Calculated properties

HSE06 (relaxed in HSE06) run on O interstitial in amorphous InGaZnO4, at a site where it rests at charge 0 as a peroxide ion, with O bonded to Ga at 2.00 Å, Zn at 2.28 Å, and O bonded to Ga at 1.93 Å, Zn at 2.14 Å, In at 2.43 Å, Fermi level at the conduction band minimum, against ½O2 (remark: a learned potential made the glass; not checked against measurements, and a related check on crystals missed; one site in one model) finished: E_f (q = 0) = 0.80 eV
RPBE//rev-vdW-DF2 run on acac adsorbed on Si-terminated CoSi2(111) precovered with 4.0 Si per nm², 1.49 nm² cell, acac: acetylacetonate (remark: the same calculation in rev-vdW-DF2 missed its lab check on clean surfaces; the surface itself rearranges) finished: formation energy relative to CH4(g), H2O(g) and H2(g) = 5.82 eV
RPBE//rev-vdW-DF2 run on Mo(N(CH3)2)3 adsorbed on Mo(321) (remark: the same calculation in rev-vdW-DF2 missed its lab check) finished: reaction energy to form it from solid molybdenum and gaseous CH4, NH3 and H2 = 6.52 eV
RPBE//rev-vdW-DF2 run on Hf(HBr)(NH)Br/HfN(100) with mixed Hf/N termination (remark: the same calculation in rev-vdW-DF2 missed its lab check; the program warned about an electronic state) finished: reaction energy to form it from solid hafnium and gaseous HBr, NH3 and H2 = -2.58 eV
r2SCAN+rVV10//rev-vdW-DF2 run on adsorbed NH on Co(0001) (remark: the same calculation in rev-vdW-DF2 missed its lab check) finished: reaction energy of formation from gaseous NH3 and gaseous H2 = -0.19 eV
rev-vdW-DF2 run on Mo(HF)NF* on the Mo/N-terminated β-Mo2N(001) surface (remark: this method missed its lab check; some starts fell apart, so it may be short-lived) finished: reaction energy to form it from solid molybdenum and gaseous HF, NH3 and H2 = -1.02 eV
hybrid DFT (HSE06) run on Cl on O's site in amorphous Ga2O3, at an O site originally bonded to Ga at 1.79 Å, Ga at 1.86 Å, Ga at 1.98 Å, Fermi level at the conduction band minimum, against ½Cl2 and ½O2 (remark: a learned potential made the glass; not checked against measurements; one site in one model; the ion has left its site, so it's more like an interstitial near a neutral vacancy; includes a lasting rearrangement of the glass) finished: E_f (q = -1) = 2.93 eV
HISS run on interstitial O in amorphous In-Ga-Zn-O with an In:Ga:Zn atomic ratio of 2:1:2, site hosting a peroxide (O₂²⁻) unit at defect charge 0, one O lying 1.94 and 1.95 Å from two Zn, the other 1.90 Å from Ga and 2.10 Å from Zn, electron chemical potential at the CBM, ½O2 reference state (remark: a learned potential made the glass; not checked against measurements, and a related check on crystals missed; a single hole may be bound too weakly; one site in one model) finished: E_f (q = -1) = 0.21 eV
rev-vdW-DF2 run on Al(CH3)/RhAl(110) with mixed Al/Rh termination (remark: this method missed its lab check) finished: energy of formation from Al(s), CH4(g) and H2(g) = -0.95 eV
HISS run on amorphous indium gallium oxide (1:1 In:Ga) with one O replaced by N, at an O site originally bonded to Ga at 1.82 Å, In at 2.03 Å, Ga at 2.11 Å, Fermi level at the conduction band minimum, against ½N2 and ½O2 (remark: a learned potential made the glass; not checked against measurements, and a related check on crystals missed; one site in one model; includes a lasting rearrangement of the glass) finished: E_f (q = -1) = 3.37 eV
DFT (r2SCAN) run on C on Si's site near the interface of SiO2 on the polar faces of 4H-SiC, 3.8 Å into the 4H-SiC from interface 2, the C face, (000-1), of 4H-SiC against SiO2, at a site bonded to 4 C, Fermi level at the VBM of 4H-SiC, against graphite and Si (remark: one site in one model; its depth differs with its charge; not checked against measurements) finished: E_f (q = +1) = 4.44 eV
rev-vdW-DF2 run on Co(CH2CHCH)(CO)3/CoSi(100) with mixed Co/Si termination (remark: this method missed its lab check) finished: reaction energy to form it from solid cobalt and gaseous CH4, H2O and H2 = 6.97 eV
r2SCAN+rVV10//rev-vdW-DF2 run on CC(O)CHC(C)O adsorbed on Rh(211) with an O precoverage of 5.6 nm⁻², simulation cell of 1.07 nm² in the surface plane (remark: the same calculation in rev-vdW-DF2 missed its lab check on clean surfaces; the layer rearranges into a higher form than its reference, and a lower one may exist; the search may have missed a lower arrangement of the layer; the slab's lower magnetic state isn't used) finished: formation energy relative to CH4(g), H2O(g) and H2(g) = 7.97 eV, change in E_ads with respect to the pristine surface (positive = less strongly bound) = 1.68 eV
r2SCAN+rVV10//rev-vdW-DF2 run on adsorbed CHCCHCHCCHC on Ru(10-11) (remark: the same calculation in rev-vdW-DF2 missed its lab check) finished: reaction energy of formation from gaseous CH4 and gaseous H2 = 6.27 eV
rev-vdW-DF2 run on CH2CH2OH adsorbed on Ir(111) (remark: this method missed its lab check) finished: formation energy relative to CH4(g), H2O(g) and H2(g) = 1.15 eV
DD-PBE0 run on N on O's site in amorphous In-Ga-Zn oxide (In:Ga:Zn = 3:1:2), at an O site originally bonded to In at 2.07 Å, In at 2.13 Å, In at 2.15 Å, Fermi level at the conduction band minimum, against ½N2 and ½O2 (remark: a learned potential made the glass; not checked against measurements, and a related check on crystals missed; one site in one model; includes a lasting rearrangement of the glass) finished: E_f (q = +1) = 5.52 eV
RPBE//rev-vdW-DF2 run on CH3CH2CH2CH2/NiSi(111) with mixed Ni/Si termination (remark: the same calculation in rev-vdW-DF2 missed its lab check) finished: reaction energy of formation from gaseous CH4 and gaseous H2 = 2.48 eV
hybrid DFT (HSE06) run on interstitial oxygen in amorphous indium zinc oxide (In:Zn = 1:3), at a site where it rests at charge 0 as a peroxide ion, with O bonded to Zn at 1.98 Å, Zn at 2.04 Å, Zn at 2.42 Å, and O bonded to Zn at 1.98 Å, Zn at 2.04 Å, Fermi level at the conduction band minimum, against ½O2 (remark: a learned potential made the glass; not checked against measurements, and a related check on crystals missed; a single hole may be bound too weakly; one site in one model) finished: E_f (q = -1) = 1.06 eV
DFT (r2SCAN) run on F occupying the oxygen site in amorphous 1:2:1 In-Ga-Zn oxide, O site with Ga, In and Zn neighbors at 1.83, 2.06 and 2.19 Å in the pristine host, Fermi level at the CBM, relative to ½F2 and ½O2 (remark: a learned potential made the glass; not checked against measurements; one site in one model; may include the glass's own relaxation; in a larger cell the conduction band may take its electrons; includes a lasting rearrangement of the glass) finished: E_f (q = -1) = 0.24 eV
r2SCAN+rVV10//rev-vdW-DF2 run on CH2NCH/t-WSi2(112) (Si-terminated) (remark: the same calculation in rev-vdW-DF2 missed its lab check) finished: formation energy relative to CH4(g), NH3(g) and H2(g) = 2.54 eV
DD-PBE0 run on interstitial fluorine in amorphous indium zinc oxide (In:Zn = 5:1), at a site where it rests at charge -1 as a fluoride ion, with F bonded to In at 2.16 Å, In at 2.40 Å, In at 2.47 Å, In at 2.50 Å, Fermi level at the conduction band minimum, against ½F2 (remark: a learned potential made the glass; not checked against measurements; one site in one model) finished: E_f (q = -1) = -2.52 eV
DFT (r2SCAN) run on F occupying the oxygen site in amorphous 1:3:6 In-Ga-Zn oxide, threefold O site in the pristine host with Ga at 1.82 Å and Zn at 1.87 and 1.94 Å, E_F = E_C, ½F2 and ½O2 as references (remark: a learned potential made the glass; not checked against measurements; one site in one model) finished: E_f (q = +1) = -0.79 eV
DD-PBE0 run on N occupying the oxygen site in amorphous 5:1:6 In-Ga-Zn oxide, fourfold oxygen site, bonds before substitution 1.94, 1.97 and 2.03 Å to Zn and 2.10 Å to In, ε_F at the CBM, ½N2 and ½O2 as references (remark: a learned potential made the glass; not checked against measurements, and a related check on crystals missed; a single hole may be bound too weakly; one site in one model) finished: E_f (q = 0) = 4.98 eV
RPBE//rev-vdW-DF2 run on SiHI2 adsorbed on the (110) facet of Mo3Si with Si as the terminating layer (remark: the same calculation in rev-vdW-DF2 missed its lab check; some starts fell apart, so it may be short-lived) finished: formation energy relative to HI(g), SiH4(g) and H2(g) = -2.11 eV
RPBE//rev-vdW-DF2 run on SiH2SiH2 adsorbed on Mo/Si-terminated tetragonal MoSi2(110) (remark: the same calculation in rev-vdW-DF2 missed its lab check) finished: reaction energy of formation from gaseous SiH4 and gaseous H2 = -0.99 eV
rev-vdW-DF2 run on CH3CCHCCH/CoAl(110) with mixed Al/Co termination (remark: this method missed its lab check) finished: reaction energy of formation from gaseous CH4 and gaseous H2 = 4.53 eV
hybrid DFT (HSE06) run on interstitial H in amorphous In-Ga-Zn-O with an In:Ga:Zn atomic ratio of 2:2:1, mean over 4 sites with 1 Ga around the site, Fermi level at the conduction band minimum, against ½H2 (remark: a learned potential made the glass; not checked against measurements) finished: formation energy E_form at net charge -1, using only hydride-type structures at net charge -1 = 0.76 eV
DFT (r2SCAN) run on Cl occupying the oxygen site in amorphous 1:1:4 In-Ga-Zn oxide, for E_F at the conduction band minimum and ½Cl2 and ½O2 reservoirs, at the oxygen site formerly bound to gallium at 1.85 and 1.85 Å and zinc at 1.92 Å (remark: a learned potential made the glass; not checked against measurements; one site in one model) finished: E_f (q = +1) = 2.05 eV
optB88-vdW//rev-vdW-DF2 run on CH2NH2 adsorbed on Si/Ti-terminated C54-TiSi2(131) (axes a < b < c) (remark: the same calculation in rev-vdW-DF2 missed its lab check) finished: formation energy relative to CH4(g), NH3(g) and H2(g) = -0.01 eV
DFT (r2SCAN) run on O interstitial in amorphous In2O3, at a site where it rests at charge 0 as a peroxide ion, with O bonded to In at 2.21 Å, In at 2.45 Å, In at 2.57 Å, and O bonded to In at 2.18 Å, In at 2.23 Å, Fermi level at the conduction band minimum, against ½O2 (remark: a learned potential made the glass; not checked against measurements, and a related check on crystals missed; a single hole may be bound too weakly; one site in one model; a lower form of another sort isn't counted) finished: E_f (q = -1) = 0.13 eV
r2SCAN+rVV10//rev-vdW-DF2 run on Ni(acac) adsorbed on Si-terminated NiSi2(111), acac: acetylacetonate (remark: the same calculation in rev-vdW-DF2 missed its lab check) finished: reaction energy to form it from solid nickel and gaseous CH4, H2O and H2 = 4.14 eV
DD-PBE0 run on interstitial N2 molecule in a-InGaO with In:Ga = 3:1, site next to a void, relaxing at q = 0 to an N2 molecule with one N–In bond of 2.40 Å and no metal bond on the other N, Fermi level at the CBM, referenced to gas-phase N2 (remark: a learned potential made the glass; not checked against measurements; without dispersion; one site in one model; includes a lasting rearrangement of the glass) finished: E_f (q = 0) = 1.87 eV